Formula & Space group & Case & Method & Remark & Energy relative to the unstrained structure [meV per atom] \\
\hline
IrN2 & P21/c & -2.25% biaxial strain in the (100) plane & PBEsol & doubtful: two programs disagree under PBEsol & 29.72 \\